{"compound": "Ag3Cu7(1 0 1) slab", "space_group": "P4/mmm", "system": "11.2 Å film", "method": "PET-OMAD-S (machine-learned potential)", "γ_surf [J m⁻²]": 1.60}
{"compound": "ScSe2(0 0 1) slab", "space_group": "C2/m", "system": "10.4 Å film", "method": "r2SCAN", "γ_surf [J m⁻²]": 0.35}